DFT results

r2SCAN gives the point defect Si_{Ga} in MgIr4Zn2Ga (P4/mmm) (1 in 4) a density of states within about 0.4 eV of the Fermi level of 0.441 states/eV per atom.